Calculations on the reaction O-Sn(NMe2)3* + H → O-Sn(NMe2)2(NMeCH2)* + H2 (hydrogen abstraction by a radical; following O-H* + Sn(NMe2)4 → O-Sn(NMe2)3* + HNMe2; the grafted Sn is bonded to one O of the surface) on α-cristobalite SiO2(101) with 4.9 single silanols per nm² (1.63 nm² cell) with RPBE//r²SCAN+rVV10 (remark: not checked against measurements) yield an adsorption energy before reaction (negative if bound) of 0.00 eV, a reaction energy ΔE, separated reactants → separated products of -0.70 eV, a ΔE_rxn from the separated reactants to the adsorbed products, prior to desorption of -0.70 eV and a desorption energy E_des (gaseous product) of 0.00 eV.

With ωB97M-V//r²SCAN+rVV10, we obtain for the reaction H2(g) + Br* → H* + HBr(g) (exchange with a surface group; the two bonds swap partners) at a surface Si atom on Si(001) surface with a 2×1 surface unit cell and Br termination (lateral cell area of 2.36 nm²) (remark: not checked against measurements) an adsorption energy before reaction (negative if bound) of -0.04 eV, a reaction energy ΔE, separated reactants → separated products of 0.76 eV, a ΔE_rxn from the separated reactants to the adsorbed products, prior to desorption of 0.61 eV and a desorption energy E_des (gaseous product) of 0.15 eV.